DFT results

Crystal  Space group  Case  Method  m_e* [mₑ]
orthorhombic LuTaO4  #31  lattice parameters set to ScTaO4 values  PBE  1.04
monoclinic Mg5ZnO6  #12  -  revPBE+D3(BJ)  0.33
cubic RbLiTa2O6  #225  under 10 GPa pressure  AM05  0.37
tetragonal Sr2HfSnO6  #123  under 10 GPa pressure  GLLB-SC  0.39